Simulation summary

Within r2SCAN+rVV10, LiUF5 (I41/a) (remark: the magnetic order is undecided) is found to have a maximum magnetic moment on an individual atom of 1.69 μB, a magnetic polarization J of 0.26 T and an energy of the lowest non-ferromagnetic order relative to the ferromagnetic state of 0.0 meV per magnetic atom.
Ba₇ScW₈O₃₂ (I4̄) was studied in B3LYP (remark: the magnetic order is undecided), where its maximum magnetic moment on an individual atom equals 0.68 μB and its magnetic polarization J equals 0.01 T.
ErUTe4 (Imm2) was studied in r2SCAN+rVV10 (remark: 4f moments left out), where its maximum magnetic moment on an individual atom equals 2.37 μB, its magnetic polarization J equals 0.00 T, its absolute value of the spin polarization at E_F equals 0.00 % and its energy of the lowest non-ferromagnetic order relative to the ferromagnetic state equals -6 meV per magnetic atom.
Within r²SCAN, Bi7WSi8O28 (P1) (remark: the magnetic order is undecided) is found to have a maximum magnetic moment on an individual atom of 1.37 μB, a magnetic polarization J of 0.06 T and an energy of the lowest non-ferromagnetic order relative to the ferromagnetic state of 0.0 meV per magnetic atom.
Within r2SCAN+U, Co₅Fe₃(PO₄)₆ (P1̄) is found to have a maximum magnetic moment on an individual atom of 3.97 μB, a magnetic polarization J of 0.00 T and an energy of the lowest non-ferromagnetic order relative to the ferromagnetic state of -8 meV per magnetic atom.
Within r²SCAN, Ba₂CoF₆ (Cmce) is found to have a maximum magnetic moment on an individual atom of 2.55 μB, a magnetic polarization J of 0.00 T and an energy of the lowest non-ferromagnetic order relative to the ferromagnetic state of -36 meV per magnetic atom.
Pb₇Sn₈NbTe₁₆ (Cm) was studied in r2SCAN+rVV10 (remark: the magnetic order is undecided), where its maximum magnetic moment on an individual atom equals 2.04 μB, its magnetic polarization J equals 0.03 T, its absolute value of the spin polarization at E_F equals 42 % and its energy of the lowest non-ferromagnetic order relative to the ferromagnetic state equals 2 meV per magnetic atom.
Within r²SCAN, Fe3CoNi6 (P21/m) is found to have a maximum magnetic moment on an individual atom of 3.10 μB, a magnetic polarization J of 1.59 T, an absolute value of the spin polarization at E_F of 57 % and an energy of the lowest non-ferromagnetic order relative to the ferromagnetic state of 63 meV per magnetic atom.
Within r2SCAN+U, Rb2NaCeF6 (Fm-3m) (remark: the magnetic order is undecided) is found to have a maximum magnetic moment on an individual atom of 0.93 μB, a magnetic polarization J of 0.06 T and an energy of the lowest non-ferromagnetic order relative to the ferromagnetic state of 0.0 meV per magnetic atom.
Within r²SCAN, Cs₁₂Ir₃MoF₂₈ (Immm) (remark: the magnetic order is undecided) is found to have a maximum magnetic moment on an individual atom of 0.88 μB, a magnetic polarization J of 0.00 T and an energy of the lowest non-ferromagnetic order relative to the ferromagnetic state of -3 meV per magnetic atom.
C36 ZrFe₂ was studied in r²SCAN, where its maximum magnetic moment on an individual atom equals 2.60 μB, its magnetic polarization J equals 0.94 T, its absolute value of the spin polarization at E_F equals 10 % and its energy of the lowest non-ferromagnetic order relative to the ferromagnetic state equals 67 meV per magnetic atom. In experiments on ZrFe2 (cubic Laves, Fd-3m), the saturation moment per atom is 1.04 μB (polycrystal, 4.2 K, saturation magnetization). In experiments on ZrFe2 (MgCu2 type, Fd-3m), the ordered moment is 1.56 μB (for Fe).
Within HSE06, Mg7CoV8O16 (P-1) is found to have a maximum magnetic moment on an individual atom of 2.58 μB and a magnetic polarization J of 0.00 T.